Q: What does optB88-vdW//rev-vdW-DF2 give for the splitting of surface-bound TaCl5 into adsorbed TaCl4 and one chlorine adatom on the silicon-terminated (10-12) face of TaSi2 precovered with 13.8 hydrogen atoms per square nanometer (supercell area of 1.53 nm²) (remark: the same calculation in rev-vdW-DF2 missed its lab check on clean surfaces' barriers; the surface itself rearranges; any barrier to entering the layer is left out)?
A: The E_TS − E(gas-phase reactant) is -0.17 eV.

Task: estimate the HSE06 on r²SCAN geometries result for Y-doped InGaZnO4 (R3m, 11.1% of Zn sites substituted, 1.4×10²¹ cm⁻³) (crystalline, Ga and Zn in distinct layers, ordered neutral dopants, lattice constants fixed at pristine r2SCAN values, SOC neglected) (remark: not checked against measurements).
Answer: Fermi level position above the CBM (pristine host, same electron density, compensating jellium) 1.374 eV

Task: estimate the HISS result for an O vacancy with added 2 H near the interface of amorphous La2O3 on amorphous SiO2 (1.6 Å into the amorphous SiO2 from interface 1) (remark: one site in one model; a metastable level in HSE06; the passivant doesn't stay bonded at the defect; its depth differs with its charge; the same calculation in HSE06 missed its lab check).
Answer: (+2/+1) charge transition level above the VBM of amorphous La2O3 5.07 eV

Q: What does LAK on r²SCAN geometries give for a Ga atom (bonded to 4 O; 3.47 Å from the defect) at an O vacancy (charge 0; the missing O was bonded to 1 Ga and 2 Zn; nearest metals Zn at 1.3 Å, Ga at 1.6 Å, Zn at 1.7 Å, Zn at 3.4 Å and Ga at 3.5 Å) in amorphous oxide of Ga and Zn in the atomic ratio 1:2 (remark: such values missed their lab check; a learned potential made the glass)?
A: The C_Q(⁷¹Ga) is -17.5 MHz.

Task: estimate the r²SCAN+rVV10 result for a gain peak (mostly the O-H stretch of weakly hydrogen-bonded OH bonded to two Al; the highest in wavenumber of 3 such) in the infrared difference spectrum (after less before, reacting groups only, field normal to the surface, 20 cm-1 line width) of the step Ru(dmbd)(CO)3 → Ru(dmbd)(CO)2* + CO (dmbd = 2,3-dimethylbutadiene) on α-Al2O3(0001) (hydroxylated, bridging OH: 15.3 nm⁻²) (1.4 nm² surface cell) (remark: not checked against measurements; the product may have lower forms).
Answer: increase in I_IR per cell, reported as one line of the same peak amplitude 29 km/mol

Task: estimate the r²SCAN ΔSCF on r²SCAN+rVV10 geometries result for a C atom (in C7H5CoO2; bonded to H, 2 C and Co; one of 5 alike) of reacted CoCp(CO)2 (turned into C7H7CoNO2 (with NH2 from the slab, on Hf)) on aminated monoclinic HfO2(001) with 3.8 × 10¹⁴ cm⁻² bridging NH2 and 3.8 × 10¹⁴ cm⁻² bridging OH (surface coverage 0.95 nm⁻²) (remark: its lab check passed, but had no case like this; the surface is metastable, as it has a lower form; other products may be lower; less sure, as electrons probably drifted into a level that the hole pulls down).
Answer: binding energy E_b of the carbon 1s level with respect to the vacuum level of the surface without adsorbates (calibrated to one measured line) 289.13 eV

Task: estimate the rev-vdW-DF2 on r²SCAN+rVV10 geometries result for one H2 molecule in non-crystalline HfAl2O5 (remark: not checked against measurements; a learned potential made the glass; for the intact gas, which may also react with the glass).
Answer: dissolution energy at the most favourable site (referenced to the free gas, negative for binding, 5-cell median) 0.33 eV

Task: estimate the DFT (r2SCAN) result for the (Al_Zn + Sn_Zn) complex in wurtzite zinc oxide in P63mc (charge +1, Cs symmetry, local vibrational mode: the 6th highest of 7, in a phonon gap) (remark: the structure may be metastable in r2SCAN).
Answer: normalized kinetic energy distribution (KED) weight in the mode for a neighboring O atom 1.76 Å away from the defect's Al 0.04, squared amplitude of the normalized mass-weighted eigenvector on a nearby Zn atom (3rd largest value among 3 such atoms) 0.02 and polar angle θ of the displacement relative to c (defect Al) 87 degrees

Q: What does HISS give for an O dangling bond (backed by one Si) with Cl in place of the O near the interface of SiO2 on Si(110) (a-SiO2 side of interface 1, d = 5.8 Å) (remark: one site in one model; shallow levels aren't counted)?
A: The stable charge state throughout the Si band gap is 0.00 e.

Q: What does rev-vdW-DF2 on r²SCAN+rVV10 geometries give for one O2 molecule on free-standing monolayer 1H-MoS2 with one Mo vacancy (remark: r2SCAN+rVV10 missed its lab check on the few such cases measured; the molecule can also react with the sheet)?
A: The physisorption energy E_phys (negative if exothermic) is -0.093 eV.

Task: estimate the RPBE on r²SCAN+rVV10 geometries result for a shorted capacitor of polar (Pca21) Hf0.5Zr0.5O2 (001) between O-ended IrO2(100) electrodes (8 cation planes thick, ordered alloy, rutile IrO2 strained to fit the film, abrupt single-domain model, polarization counted from cubic fluorite, with 1/2 N added for each outermost cation at its top interface, polarized away from the top interface) (remark: not checked against measurements; an electrode reconstructed).
Answer: out-of-plane E-field in the film (negative if depolarizing) -7.2 MV/cm

Q: What does ωB97M(2) with measured sublimation enthalpies and rev-vdW-DF2's formation energy of the solid give for the overall reaction Ni(CO)4 (g) + 2SiH3Cl (g) → NiSi (s) + SiH2Cl2 (g) + 4CO (g) + 2H2 (g) (remark: the same calculation in ωB97M-V missed its lab check)?
A: The 298 K reaction enthalpy is 2.73 eV.

Task: estimate the RPBE result for GaSb in F-43m (under a constant hydrostatic pressure of 4 GPa, in tension along [100], other stresses relaxed, stress and strain counted from the hydrostatic state) (remark: not checked against measurements).
Answer: theoretical tensile strength, taken at the first true-stress peak 12.0 GPa and nominal tensile strain at the stress maximum 25 %

Q: What does DFT (r2SCAN) give for an O atom (bonded to 2 In and 2 Zn at 1.95 to 2.51 Å) in amorphous oxide of In and Zn in the atomic ratio 1:2 (defect-free quenched configuration #6) (remark: such values missed their lab check; a learned potential made the glass; the sign means little, as η is near 1)?
A: The ¹⁷O QCC (C_Q) is 2.88 MHz and the asymmetry parameter η of the electric field gradient tensor is 0.92.

Q: What does DFT (r2SCAN) give for Au on In's site in zinc-blende InAs in F-43m (neutral, 2 unpaired electrons)?
A: The d_NN(Au–As) is 2.51 Å and the Au–As distance (2nd to 4th nearest As atoms) is 2.55 Å.

Q: What does rev-vdW-DF2 give for bond scission in adsorbed Ti(CH3)Cl3 yielding Ti(CH2)Cl3* + H* on the Si/Ti-terminated (131) plane of the C54 polymorph of TiSi2 (Miller indices for a < b < c) (remark: a lower path, on which other bonds change too, may exist; it probably has a faster way to split)?
A: The stretched C-H bond length in the TS geometry (bond breaking) is 1.85 Å, the modulus of the imaginary harmonic frequency of the transition structure on a rigid slab is 861 cm⁻¹, the net charge on the adsorbate at the saddle point (Bader partitioning) is -1.30 e and the ZPE difference between transition state and initial state is -0.21 eV.

Q: What does ωB97M-V//ωB97X-D3(BJ) give for the gas-phase protolysis Pt(CH3)3Cp + HBr → Pt(CH3)2CpBr + CH4 (remark: this method missed its lab check on transition metals' reaction enthalpies)?
A: The reaction enthalpy ΔH_r (298 K) is -94.7 kJ mol⁻¹, the ΔG_rxn (100 °C, 1 bar) is -87.2 kJ mol⁻¹, the ΔG_rxn (200 °C, 1 bar) is -85.3 kJ mol⁻¹, the ΔG_rxn (300 °C, 1 bar) is -83.3 kJ mol⁻¹ and the ΔG_rxn (400 °C, 1 bar) is -81.2 kJ mol⁻¹.

Task: estimate the DD-RSH-CAM result for Rh on In's site in InAlP2 in P-4m2 (remark: less sure for a partly filled d or f shell; a charge may not be stable).
Answer: double donor level (2+/1+) above E_v 0.05 eV and double donor level (2+/1+) below E_c 2.33 eV

Q: What does HSE06 (partly with r²SCAN force constants) + T-matrix and Boltzmann transport give for the point defect Cu_C in 3C-silicon carbide (q = +2, 1 unpaired spin, without phonon-carrier scattering) (remark: the same calculation in r2SCAN missed its lab check on dopants that give free carriers; the defect's scattering is probably a little low; leaves out scattering by the defect's spin or reorientation; may not be converged in the phonon mesh; rough, as it's largely extrapolated to long waves; rough, as its electronic state depends on the k-points)?
A: The 300 K lattice thermal conductivity at a defect density of 1E21 cm-3 is 42.1 W/mK.

Task: estimate the LAK on r²SCAN geometries result for an In atom (bonded to 5 O; 3.99 Å from the defect) at an O vacancy (charge +2; the missing O was bonded to 1 In and 3 Zn; nearest metals Zn at 1.9 Å, Zn at 2.4 Å, Zn at 2.4 Å, In at 2.6 Å and Zn at 3.1 Å) in a-In–Ga–Zn–O with cation ratio In:Ga:Zn = 2:1:2 (remark: such values missed their lab check, which had only other elements; a learned potential made the glass).
Answer: ¹¹⁵In NQCC (C_Q) 369 MHz

Task: estimate the PBE0-D3(BJ) on r²SCAN+rVV10 geometries result for one CO2 molecule in amorphous GeS2 (at one cell's lowest site, centred 2.67 Å from the nearest atom of the undisturbed glass, closest contact O to Ge 2.52 Å) (remark: not checked against measurements; a learned potential made the glass).
Answer: incorporation energy E_inc (free-gas reference, negative means bound) -0.41 eV

Task: estimate the DFT (r2SCAN) result for InGaZnO4 (R3m) with Re on 11.1% of the In sites (1.4×10²¹ cm⁻³) (crystal with Ga and Zn in separate layers, periodic array of neutral dopants, at the undoped r2SCAN lattice, no spin-orbit coupling) (remark: not checked against measurements).
Answer: E_V(doped) − E_V(undoped) with the host cores aligned 0.003 eV, spectral weight P_Km(k) of the valence band edge state 98 %, VBM weight on Re 0.2 %, valence-band-edge spin splitting ΔE_v (minority − majority) 0.006 eV, dopant-induced CB edge shift (host-core reference) 0.030 eV and Bloch character retained by the conduction band edge 97 %

Q: What does PBEsol on HSE06 geometries give for the point defect Pd_Sn in rutile tin dioxide in P42/mnm (charge +1, spin 1/2, about C2v symmetry, nucleus: Sn with 6 O at 2.02 to 2.27 Å, 2.27 Å from the atom with the most spin, mean of 2 alike) (remark: the isotropic part lacks core polarization)?
A: The ¹¹⁹Sn isotropic hyperfine parameter is 67.7 MHz and the anisotropic ¹¹⁹Sn hyperfine coupling constant b (A∥ = a + 2b) is 2.19 MHz.

Task: estimate the ωB97X-D3(BJ) result for the gas-phase ligand-exchange reaction SiCl(CH2CH3)(CH3)2 + Zn(C2H5)2 → SiCl(CH2CH3)2(CH3) + Zn(C2H5)(CH3).
Answer: distance between the Si and C atoms of the reacting bond in the first reactant 1.86 Å, MBO(Si–C) for the reacting bond in the first reactant 1.15, net charge on the Si atom in reactant 1 by Hirshfeld partitioning 0.39 e, d(Zn–C) of the reacting bond in the second reactant 1.96 Å, second-reactant Mayer bond order for the Zn–C bond that undergoes reaction 0.97 and net atomic charge of Zn in the second reactant from Hirshfeld analysis 0.48 e